## CuAl2 (I4/mcm), O-O pair (interstitial O), θ phase structure, 96-site supercell, 2.59 Å apart, sharing 2 host neighbours, each O beside 4 Al
r2SCAN results
remark: leaves out electrons at density maxima between the atoms
O Bader charge: -1.80 e

## missing oxygen atom in amorphous Ga-Zn oxide with an Ga-to-Zn atomic ratio of 1:5
HSE06 results
remark: a learned potential made the glass; not checked against measurements
σ(E_m,min) over sites, single vacancy hop, q = +2: 0.39 eV

## clean Cu(111) surface, reaction RuO4 → RuO4* (between the inhibitors) at a full inhibitor layer of benzenethiol (bound by PhSH → C6H5S* + ½ H2; 5.4 per nm²), less one molecule per cell,, 1.48 nm² periodic slab model
optB88-vdW//r2SCAN+rVV10 results
remark: not checked against measurements; the adsorbed precursor is ionized, so this holds only at about one per cell; the inhibitors move aside, over an unknown barrier; the top may be a constrained point on the way into the layer
activation barrier from the adsorbed state: 0.87 eV

## Ta(CH₃)Cl₄* dissociation to TaCl₄* + CH₃* on Al₃Ta(110)-Al
r2SCAN+rVV10//rev-vdW-DF2 results
remark: the same calculation in rev-vdW-DF2 missed its lab check
forward activation barrier from the adsorbed reactant: 0.61 eV

## grain-boundary diffusion of S along the Σ11 (113)[11̄0] symmetric tilt boundary of fcc Rh
RPBE results
remark: the same calculation in r2SCAN missed its lab check
energy difference between substitutional S and the most stable state of S there: 0.08 eV
relative energy of the substitutional S–vacancy pair on Rh sites, referenced to the most stable S state there: 0.78 eV
energy penalty for S as an interstitial or interstitialcy relative to its most stable state there: 0.00 eV

## Si(100)-(2×1), with one Cl on each dimer atom versus methylated amorphous SiO2 (a model of SiOCH), with 2.8 Si-CH3 and 1.4 OH per nm², initial uptake of tricarbonyl(2,3-dimethylbutadiene)ruthenium with no inhibitor, precursor pressure of 10 Pa
transition-state theory on r2SCAN+rVV10 (no better than guessing on published processes) results
remark: this method missed its lab check on sticking probabilities; first steps on ideal surfaces, not a film's selectivity; one patch of a glass that a learned potential made; the slab may have a lower form; this approach missed its lab check on selectivity; uptake on Cl-terminated Si may be too low; uptake on SiOCH may be too low
log10 of the ratio of the uptake rate on Cl-terminated Si to that on SiOCH at 150 °C: -7.1

## c-HfO₂ (111) slab in vacuum (Fm-3m, 5 cation layers), at -3% biaxial strain, bare, held to its symmetry
one-shot HSE06 on r2SCAN+rVV10 orbitals and geometries results
remark: not checked against measurements; keeps its phase only while its symmetry is held; the k-mesh can miss a band edge
VBM depth below the mean vacuum level of the two faces: 8.25 eV
E_vac − E_CBM averaged over both faces: 2.48 eV
computed E_g (counting any surface states): 5.8 eV

## bare, unpassivated (110) RuAl, surface Ru atom (bonded to 6 Al and 4 Ru, and to C and O of the adsorbate; 0.1 Å above the adsorbate-free surface's top heavy atom) beside intact adsorbed HCOOH, θ = 1.00 nm⁻²
r2SCAN+rVV10 results
remark: at best metastable, as a reacted form is lower
min. Ru-Al bond distance: 2.54 Å
max. Ru-Al bond distance: 2.74 Å
smallest bond length d(Ru–Ru): 2.90 Å
Ru-Ru bond length (max): 3.04 Å
Ru–C bond length to the adsorbate: 2.05 Å
Ru–O bond length to the adsorbate: 2.23 Å